Ca$_2$Au$_5$Si$_3$ (Cmc2$_1$) by DFT (r2SCAN) → Bader volume averaged over Ca sites 12.9 Å^3, Bader volume averaged over Au sites 23.8 Å^3, Bader volume averaged over Si sites 15.5 Å^3
Sr$_4$CoRuO$_8$ (Cmmm) by r²SCAN+U → Bader volume averaged over Sr sites 16.5 Å^3, Bader volume averaged over Co sites 7.3 Å^3, Bader volume averaged over Ru sites 9.4 Å^3, Bader volume averaged over O sites 13.7 Å^3
Ba5RhPd (C2/c) by DFT (r2SCAN) → Bader volume averaged over Ba sites 47.2 Å^3, Bader volume averaged over Rh sites 44.1 Å^3, Bader volume averaged over Pd sites 50.9 Å^3
V2CrPtN (P4/mmm) by DFT (r2SCAN) → Bader volume averaged over V sites 9.4 Å^3, Bader volume averaged over Cr sites 9.9 Å^3, Bader volume averaged over Pt sites 23.1 Å^3, Bader volume averaged over N sites 9.3 Å^3
Zr$_3$NiIr$_2$Zn$_2$In (Amm2) by DFT (r2SCAN) → Bader volume averaged over Zr sites 13.7 Å^3, Bader volume averaged over Ni sites 15.7 Å^3, Bader volume averaged over Ir sites 24.2 Å^3, Bader volume averaged over Zn sites 15.0 Å^3, Bader volume averaged over In sites 19.4 Å^3
ScPdPt$_2$ (P4/mmm) by DFT (r2SCAN) → Bader volume averaged over Sc sites 9.3 Å^3, Bader volume averaged over Pd sites 16.0 Å^3, Bader volume averaged over Pt sites 18.8 Å^3
Zr$_2$SbS (R3m) by DFT (r2SCAN) → Bader volume averaged over Zr sites 15.3 Å^3, Bader volume averaged over Sb sites 31.1 Å^3, Bader volume averaged over S sites 21.9 Å^3
Cu$_7$Ag (C2/m) by DFT (r2SCAN) → Bader volume averaged over Cu sites 11.8 Å^3, Bader volume averaged over Ag sites 15.1 Å^3